Calculated properties

Within rev-vdW-DF2, Si3H8 adsorbed on Ni/Si-terminated NiSi(111) precovered with 1.9 (Cp) per nm² (1.54 nm² cell) (remark: this method missed its lab check on clean surfaces) is found to have an adsorption energy (negative if bound) of -0.59 eV.
adsorbed SiF$_2$ on a fluorinated monoclinic HfO$_2$ ($\bar{1}$11) surface carrying 18.3 F atoms per nm² (coverage 0.76 per nm², intact) was studied in RPBE-D3//r2SCAN+rVV10 (remark: not checked against measurements; the surface is metastable, as it has a lower form; a bond of the surface opens), where its adsorption energy (negative if bound) equals -0.43 eV.
pyridine adsorbed on fluorinated β-Ga2O3(010), with 2.9 terminal F and 8.7 bridging F per nm² (coverage 0.73 per nm², intact) was studied in rev-vdW-DF2//r2SCAN+rVV10 (remark: not checked against measurements; the surface is metastable, as it has a lower form), where its adsorption energy (negative if bound) equals -1.94 eV.
Within r2SCAN+rVV10, NMe3 adsorbed on amorphous SiO2 with 4.1 F per nm² (coverage 0.69 per nm², intact) (remark: not checked against measurements; one small patch, and a learned potential made the glass; the surface is metastable, as it has a lower form) is found to have an adsorption energy (negative if bound) of -0.64 eV.
Within rev-vdW-DF2, PF3 adsorbed on Co/Si-terminated CoSi(100) precovered with 15.4 Si per nm² (1.17 nm² cell) (remark: this method missed its lab check on clean surfaces) is found to have an adsorption energy (negative if bound) of -0.32 eV and a change in adsorption energy from the clean surface (positive if weaker) of 1.54 eV.
AlMe3 adsorbed on Si0.5Ge0.5(100), with OH on each dimer's Si and H on its Ge, on alternate sides of the row (coverage 0.82 per nm², intact) was studied in ωB97M-V//r2SCAN+rVV10 (remark: not checked against measurements; one random arrangement of the alloy; counts from the monomer, though the vapour can be largely dimers; at best metastable, as a reacted form is lower in r2SCAN+rVV10), where its adsorption energy (negative if bound) equals -1.44 eV.
Within r2SCAN+rVV10, H$_2$O adsorbed on a bare CoSi$_2$(111) slab with a Si-Co-Si surface trilayer (coverage 0.91 per nm², intact) (remark: not checked against measurements) is found to have an adsorption energy (negative if bound) of -0.53 eV.
Within RPBE//rev-vdW-DF2, Co(CO)4 adsorbed on Al/Co-terminated CoAl(110) (remark: the same calculation in rev-vdW-DF2 missed its lab check; some starts fell apart, so it may be short-lived) is found to have an adsorption energy (negative if bound) of -2.41 eV and a formation energy (against Co(s), CH4(g), H2O(g) and H2(g)) of 6.27 eV.
SiMe3(NHSiMe3) adsorbed on hydroxylated α-Al2O3(0001), with 15.3 bridging OH per nm² (coverage 0.73 per nm², intact) was studied in RPBE-D3//r2SCAN+rVV10 (remark: not checked against measurements), where its adsorption energy (negative if bound) equals -0.90 eV.
Within r2SCAN+rVV10//rev-vdW-DF2, Al(CH2CHCH2)(C2H5)2 adsorbed on Al/Rh-terminated RhAl(110) (remark: the same calculation in rev-vdW-DF2 missed its lab check) is found to have an adsorption energy (negative if bound) of -2.68 eV and a formation energy (against Al(s), CH4(g) and H2(g)) of 4.11 eV.
Within r2SCAN+rVV10//rev-vdW-DF2, CO adsorbed on Ru/Si-terminated CsCl-type RuSi(110) (remark: the same calculation in rev-vdW-DF2 missed its lab check) is found to have an adsorption energy (negative if bound) of -1.87 eV and a formation energy (against CH4(g), H2O(g) and H2(g)) of 1.20 eV.
Within RPA+rSE@PBEsol//r2SCAN+rVV10, SiCl4 adsorbed on Si(100)-(2×1), with one NH2 and one H on each dimer, and every NH2 on the same side of the row (coverage 0.85 per nm², intact) (remark: not checked against measurements) is found to have an adsorption energy (negative if bound) of -0.49 eV.
Within rev-vdW-DF2//r2SCAN+rVV10, OH on the clean wurtzite ZnO(10$\bar{1}$0) surface (coverage 0.75 per nm², intact) (remark: not checked against measurements; a self-trapped state could be lower; the gap nearly closes, so it's sensitive to the cell and method) is found to have an adsorption energy (negative if bound) of -2.10 eV.
Within r2SCAN+rVV10//rev-vdW-DF2, cyclo[CH(SiCl3)CHCHCHCH] adsorbed on Si-terminated ZrSi2(021) (axes c < a < b) (remark: the same calculation in rev-vdW-DF2 missed its lab check) is found to have an adsorption energy (negative if bound) of -1.68 eV and a formation energy (against HCl(g), SiH4(g), CH4(g) and H2(g)) of 2.40 eV.
Within rev-vdW-DF2, HCOOH adsorbed on the Mo(110) surface at an ethylbenzene precoverage of 1.7 nm⁻² (1.75 nm² cell, PhEt: ethylbenzene) (remark: this method missed its lab check on clean surfaces; the search may have missed a lower arrangement of the layer) is found to have an adsorption energy (negative if bound) of -1.71 eV.
CH3CH2CH3 adsorbed on Si-terminated C54-TiSi2(111) was studied in optB88-vdW//rev-vdW-DF2 (remark: the same calculation in rev-vdW-DF2 missed its lab check), where its adsorption energy (negative if bound) equals -0.37 eV and its formation energy (against CH4(g) and H2(g)) equals 0.97 eV.